Computed values

PBE run on NiIr [Imma, orthorhombic] finished: net magnetic moment = 0.13 μB per atom
AM05 run on TiMoCN [P3m1], +1% uniaxial strain along [1-100], other dimensions held finished: density of states within about 0.2 eV of the Fermi level = 0.362 states/eV per atom, energy relative to the unstrained cell = 1.746 meV/atom, uniaxial stress, positive in tension = 5.319 GPa
GW (G0W0 from PBE) run on SiGe [Pmna, orthorhombic], (001) biaxial strain, ε = -2% finished: calculated smallest direct gap = 1.078 eV
PBEsol run on Ba2PbTiO6 [Fm-3m] finished: volume = 14.1 Å³ per atom
PBEsol run on γ-Zn3P2O8 [P21/c, monoclinic] finished: lattice constant a = 5.041 Å, lattice constant b = 8.446 Å, lattice constant c = 8.673 Å, density = 3.999 g/cm³, mean distance to the nearest neighbour = 1.640 Å, β of the conventional cell = 119.7 ° [experiment: Zn3P2O8 (monoclinic): density 4 g/cm³ (288 K)]
PET-OMAD-S (machine-learned potential) run on Si2CGe [P3m1, trigonal], (0001) biaxial strain, ε = +1% finished: volume = 15.2 Å³ per atom
r2SCAN run on Pb2Se2VO8Cl [P21, monoclinic], [010], [100] shear strain component = +0.75% finished: hole mass (harmonic mean over directions) = 3.607 m_e, energy relative to the unstrained cell = 0.096 meV/atom, shear stress = 0.230 GPa
GFN1-xTB (tight binding) run on CSi5 [P3m1, trigonal] finished: shear modulus (Hill average) = 43.92 GPa, Young's modulus (Hill average) = 113.6 GPa, elastic constant C11 = 136.3 GPa, elastic constant C12 = 69.53 GPa, elastic constant C13 = 51.70 GPa, elastic constant C33 = 215.3 GPa